Crystal, System, Theory, Remark, "H incorporation energy per atom in the vacancy, referenced to H2 gas, charge 0 when empty and +1 when filled, Fermi level at the CBM (negative is favorable) [eV]", "H incorporation energy per atom in the vacancy, referenced to H2 gas, charge +2 when empty and +1 when filled, Fermi level at the CBM (negative is favorable) [eV]"
H at an O vacancy site in amorphous In Sn oxide with In and Sn in the atomic ratio 9:1, mean over sites, DFT-HSE06, a learned potential made the glass; not checked against measurements, -0.78, 0.16
an O vacancy holding one H in amorphous Sn-Zn oxide (Sn:Zn = 2:1), mean over sites, DFT-r2SCAN, a learned potential made the glass; not checked against measurements, -0.84, -0.26